Q: What does rev-vdW-DF2 give for the step SiBr* + H* → HBr* + Si* on the (321) facet of Mo (remark: this method missed its lab check; probably too high; only an estimate, as no saddle converged)?
A: The barrier height from the separately adsorbed reactants is 2.01 eV.

Q: What does optB88-vdW//rev-vdW-DF2 give for the reaction Ru(C2H5)Cp(CO)2* + H* → Ru(C2H5)(CO)2* + CpH* on Ru(0001) precovered with 7.5 H per nm² (supercell area of 1.59 nm²) (remark: the same calculation in rev-vdW-DF2 missed its lab check on clean surfaces' barriers; a lower path, on which other bonds change too, may exist; DFT didn't follow the whole path)?
A: The barrier height from the separately adsorbed reactants is 1.60 eV.